Calculated properties

Task: estimate the r2SCAN+rVV10 result for the reaction ZnCl* + F* + HCl(g) → ZnCl2* + HF(g) at a top Zn atom (originally bonded to 4 F and 1 O) on fluorinated wz-ZnO(101̄0), 11.9 F nm⁻² (A = 1.34 nm² per surface cell) (remark: not checked against measurements; a state may be metastable; the surface is metastable, as it has a lower form).
Answer: ligand uptake energy (negative = exothermic) -0.43 eV

Task: estimate the r2SCAN-D4/SMD//B3LYP-D4 result for the aqueous reaction H3PO4 + Si(OH)3(OSi(OH)3) → Si(OH)3(OP(O)(OH)2) + Si(OH)4 (undissociated molecules at 1 mol/L in pure water, no explicit solvent) (remark: checked against only a few measurements).
Answer: ΔrG(25 °C) 7.6 kJ mol⁻¹